Computed values

Within binary-encounter-Bethe (BEB) theory on G0W0 levels//ωB97X-D3(BJ), gaseous V(O)H3 (name: trihydridooxovanadium) (remark: not checked against measurements) is found to have a total electron-impact ionization cross section at 100 eV of 6.37 Å², a total electron-impact ionization cross section at 200 eV of 5.33 Å², a total electron-impact ionization cross section at 500 eV of 3.30 Å² and a total electron-impact ionization cross section at 1000 eV of 2.04 Å².

gaseous Y(OAc)3 (name: tris(acetato)yttrium) was studied in binary-encounter-Bethe (BEB) theory on G0W0 levels//ωB97X-D3(BJ) (remark: not checked against measurements), where its total electron-impact ionization cross section at 100 eV equals 26.9 Å², its total electron-impact ionization cross section at 200 eV equals 22.6 Å², its total electron-impact ionization cross section at 500 eV equals 13.9 Å² and its total electron-impact ionization cross section at 1000 eV equals 8.56 Å².

Within binary-encounter-Bethe (BEB) theory on G0W0 levels//ωB97X-D3(BJ), gaseous SnCl2(NH2)2 (name: diamidodichlorotin) (remark: not checked against measurements) is found to have a total electron-impact ionization cross section at 100 eV of 15.2 Å², a total electron-impact ionization cross section at 200 eV of 11.8 Å², a total electron-impact ionization cross section at 500 eV of 6.78 Å² and a total electron-impact ionization cross section at 1000 eV of 4.07 Å².

gaseous TiCl4(CO) (name: carbonyltetrachlorotitanium) was studied in binary-encounter-Bethe (BEB) theory on G0W0 levels//ωB97X-D3(BJ) (remark: not checked against measurements), where its total electron-impact ionization cross section at 100 eV equals 19.0 Å², its total electron-impact ionization cross section at 200 eV equals 15.0 Å², its total electron-impact ionization cross section at 500 eV equals 8.79 Å² and its total electron-impact ionization cross section at 1000 eV equals 5.33 Å².